DFT results

- a shorted capacitor of polar (Pca21) Hf0.5Zr0.5O2 (111) between Ir(111) electrodes, 6 cation planes thick, ordered alloy, fcc Ir strained to fit the film, abrupt single-domain model, polarization counted from cubic fluorite, with 1/2 O removed and 1/2 N added for each outermost cation at its top interface, polarized toward the top interface: PBEsol with a finer k-mesh on r2SCAN+rVV10 geometries (remark: not checked against measurements; includes any change in the interface's reconstruction) energy change from the stoichiometric interface (relative to O2 and N2 at 0 K, uncorrected) 2.45 eV per O replaced
- a shorted capacitor of polar (Pca21) ZrO2 (001) between Ti-ended TiN(111) electrodes, 8 cation planes thick, rock-salt TiN strained to fit the film, abrupt single-domain model, polarization counted from cubic fluorite, with 1/2 O removed and 1/2 N added for each outermost cation at its top interface, polarized toward the top interface: LDA on r2SCAN+rVV10 geometries (remark: not checked against measurements; includes any change in the interface's reconstruction) energy change from the stoichiometric interface (relative to O2 and N2 at 0 K, uncorrected) 1.77 eV per O replaced